DFT results

formula & symmetry & case & method & remark & highest zone-center phonon [cm⁻¹] \\
\hline
orthorhombic aluminium tantalate & Cmmm, #65 & - & DFT (LDA) & without LO-TO splitting & 859 \\
rhombohedral ordered Mg$_{0.5}$Hg$_{0.5}$S & R3m, #160 & - & DFT-r2SCAN & without LO-TO splitting & 333 \\
rubidium platinum chloride Rb2PtCl4 & P4/mmm & on the lattice of Cs2PtCl4 & PET-OMAD-S (machine-learned potential) & without LO-TO splitting & 330 \\
rhombohedral ordered Al$_{0.5}$In$_{0.5}$N & R-3m, #166 & - & DFT-PBE & without LO-TO splitting & 589 \\
rhombohedral TiCuRu$_2$ intermetallic & R3m, #160 & - & PET-OMat-S (machine-learned potential) & without LO-TO splitting & 238 \\
InGa6Sb7 & R3m & - & PET-OMAD-S (machine-learned potential) & without LO-TO splitting & 215 \\
monoclinic ordered TiSi$_{0.625}$Ge$_{0.375}$ & P2/m, #10 & - & DFT-PBEsol & without LO-TO splitting & 386 \\
hexagonal ordered Ta$_{0.5}$Nb$_{0.5}$C & P-6m2, #187 & +0.8% (0001) biaxial strain & DFT-PBE & without LO-TO splitting & 675 \\
cubic rubidium calcium fluoride & Pm-3m, #221 & - & DFT-r2SCAN & without LO-TO splitting & 432 \\
trigonal Mg$_2$CdZn$_3$O$_6$ (magnesium cadmium zinc oxide) & P3m1, #156 & - & MACE-MPA-0 (machine-learned potential) & without LO-TO splitting & 563 \\
trigonal GePbCSn & P3m1, #156 & - & MACE-MPA-0 (machine-learned potential) & without LO-TO splitting & 459 \\
L1₀-ordered AuAg & - & - & DFT-PBE & without LO-TO splitting & 146 \\